DFT results

With r²SCAN+rVV10, we obtain for the band of the antisymmetric C-H stretch of CH3 bonded to Si (6 modes per cell) at the reacting site after the step O-H* + SiMe3(NMe2) → O-SiMe3* + HNMe2 on dried a-SiO₂ surface (strained, exposed Si, 1.4 free OH nm⁻²) (A_cell = 1.5 nm²) (remark: such values missed their lab check in r2SCAN+rVV10; one small patch, and a learned potential made the glass; the product may have lower forms) a harmonic frequency ω of the band's lowest-frequency mode of 3089 cm⁻¹ and a harmonic wavenumber of the highest mode in the band of 3112 cm⁻¹.